First-principles data

| crystal | symmetry | theory | reflectance dip wavelength [nm] | reflectance at the dip minimum [%] |
|---|---|---|---|---|
| Ba2SbSe3 | #71 | r²SCAN+rVV10 | 530 | 18 |
| YMg4Pt15 | P4/mmm | DFT (r2SCAN) | 630 | 58 |
| RaRh4O8 | #166 | DFT (r2SCAN) | 720 | 13 |
| BaAg2Bi2 | #11 | r²SCAN+rVV10 | 720 | 41 |